Computed values

Task: estimate the r2SCAN result for CuAlHfSe4 in I-4.
Answer: calculated band gap 1.22 eV

Q: What does vdW-DF3-opt2 give for BaCaN in P-3m1?
A: The mean atomic volume is 27.9 Å^3/atom.